{"compound": "NiMnTe", "space_group": "P4/nmm", "method": "r2SCAN", "volume [Å³/atom]": 18}
{"compound": "Tl4SBr2", "space_group": "P4mm", "method": "HSE06", "calculated least direct gap [eV]": 1.93}